Task: estimate the GLLB-SC result for CaCdPH in P63mc.
Answer: average electron effective mass 0.49 m_e